Crystal; Symmetry; Method; Result
TiNiRuIr; Pmmm; DFT (r2SCAN); "N_3d(EF) of Ti in states/(eV·Ti atom) 0.51; N_3d(EF) of Ni in states/(eV·Ni atom) 0.47; N_4d(EF) of Ru in states/(eV·Ru atom) 1.13; N_5d(EF) of Ir in states/(eV·Ir atom) 0.55"
Y4PdGa3; Pmm2, no. 25; DFT (r2SCAN); "N_4d(EF) of Y in states/(eV·Y atom) 0.90; N_4d(EF) of Pd in states/(eV·Pd atom) 0.18; N_4s(EF) of Ga in states/(eV·Ga atom) 0.014; N_4p(EF) of Ga in states/(eV·Ga atom) 0.53"